Compound  System  Method  Result
homogeneous gas reaction in which MoCl$_4$ oxidatively adds SiH$_4$ to afford MoH(SiH$_3$)Cl$_4$  -  ωB97X-D3(BJ)  Hirshfeld charge on the Mo in the first reactant 0.61 e; Si-H distance (reacting bond in the second reactant) 1.48 Å; Si-H Mayer bond order (reacting bond in the second reactant) 0.96; Hirshfeld charge on the Si in the second reactant 0.29 e
gas-phase reaction MoO2Br2 + SiF(OSiH3)3 → MoO(OSi(OSiH3)3)Br2F  second reactant: a molecular model of a fluoride; surface modeled: silica  ωB97X-D3(BJ)  Hirshfeld charge on the Mo in the first reactant 0.83 e; Si-F distance (reacting bond in the second reactant) 1.58 Å; Si-F Mayer bond order (reacting bond in the second reactant) 1.22; Hirshfeld charge on the Si at the reaction site in the second reactant 0.63 e
gas-phase reaction MoOCl4 + Si(NH2)(OSiH3)3 → Mo(OSi(OSiH3)3)(NH2)Cl4  second reactant: a molecular model of an amino group on oxide; surface modeled: silicon oxynitride  ωB97X-D3(BJ)  Hirshfeld charge on the Mo in the first reactant 0.82 e; Si-N distance (reacting bond in the second reactant) 1.70 Å; Si-N Mayer bond order (reacting bond in the second reactant) 1.31; Hirshfeld charge on the Si at the reaction site in the second reactant 0.58 e
addition MoO$_2$Cl$_2$(g) + H$_2$(g) → Mo(OH)$_2$Cl$_2$(g)  -  ωB97X-D3(BJ)  Hirshfeld charge on the Mo in the first reactant 0.89 e; H-H distance (reacting bond in the second reactant) 0.76 Å; H-H Mayer bond order (reacting bond in the second reactant) 1.00